crystal & system & functional & remark & Mo 3d5/2 binding energy (referenced to the Fermi level, calibrated to one measured line) [eV] & XPS chemical shift of Mo 3d5/2 from the substrate component [eV] \\
\hline
Mo(110)-(2×1) with 0.5 ML of O in threefold hollow sites & surface Mo atom (bonded to 2 O and 10 Mo, and to O of the adsorbate; 1.1 Å below the adsorbate-free surface's top heavy atom) beside reacted N2O (split into N2 (on Mo) and O (on Mo)), adsorbed at an areal density of 0.89/nm² & RPBE ΔSCF on r2SCAN+rVV10 geometries & other products may be lower & 228.56 & 0.66 \\